K2SCl6 in Fm-3m; MS0; enthalpy of formation -1.0 eV per atom